First-principles data

Compound  Symmetry  Case  Theory  Remark  Segregation energy to the dislocation with E<sub>F</sub> at VBM + 1.6 eV, sign chosen so that positive means attraction [eV]  Segregation energy to the dislocation with E<sub>F</sub> at VBM + 2.8 eV, sign chosen so that positive means attraction [eV]
GaN  No. 186  substitutional Cr on the Ga site at a pure-edge threading dislocation (b = a), Burgers vector 1/3⟨11-20⟩, line along [0001], glide plane (1-100), core structure: 5/7 ring, one defect per 10.4 Å of line  HSE06 on r²SCAN geometries  the same calculation in r2SCAN missed its lab check in Si  0.49  1.27